Calculated properties

compound  case  method  remark  result
an adlayer of CH3C on Si-terminated C49-TiSi2(021) (axes a < c < b)  1.36 nm² cell  r2SCAN+rVV10//rev-vdW-DF2  not checked against measurements; the surface itself rearranges  mean formation energy per adsorbate (8.8 per nm², against CH4(g) and H2(g)) 2.45 eV; mean formation energy per adsorbate (11.1 per nm², against CH4(g) and H2(g)) 2.79 eV
adlayer of RhCp on Rh(211)  1.78 nm² cell  r2SCAN+rVV10//rev-vdW-DF2  not checked against measurements; a forced packing, past saturation; the slab's lower magnetic state isn't used  mean formation energy per adsorbate (5.1 per nm², against Rh(s), CH4(g) and H2(g)) 5.87 eV
CN* on Ru(10-15)  1.35 nm² cell  optB88-vdW//rev-vdW-DF2  the surface itself rearranges; a forced packing, past saturation  mean formation energy per adsorbate (17.7 per nm², against CH4(g), NH3(g) and H2(g)) 2.91 eV
N/CoSi2(110) adlayer system with atomic N on the mixed Co/Si termination  1.21 nm² cell  r2SCAN+rVV10//rev-vdW-DF2  not checked against measurements; lies above a mixture of thinner and denser layers in rev-vdW-DF2; may be too high, as it was run without spin  mean formation energy per adsorbate (2.5 per nm², against N2(g)) -0.60 eV
CN on Si-terminated t-MoSi2(112)  1.24 nm² cell  rev-vdW-DF2  not checked against measurements; the surface itself rearranges; may be far too high, as forms that rebuild the surface were set aside  mean formation energy per adsorbate (11.3 per nm², against CH4(g), NH3(g) and H2(g)) 2.81 eV
adlayer of Cp on Mo(110)  1.75 nm² cell  r2SCAN+rVV10//rev-vdW-DF2  not checked against measurements  mean formation energy per adsorbate (0.6 per nm², against CH4(g) and H2(g)) 3.98 eV; mean formation energy per adsorbate (1.1 per nm², against CH4(g) and H2(g)) 4.00 eV; mean formation energy per adsorbate (1.7 per nm², against CH4(g) and H2(g)) 4.05 eV; mean formation energy per adsorbate (2.3 per nm², against CH4(g) and H2(g)) 4.10 eV; mean formation energy per adsorbate (2.9 per nm², against CH4(g) and H2(g)) 4.17 eV; mean formation energy per adsorbate (3.4 per nm², against CH4(g) and H2(g)) 4.38 eV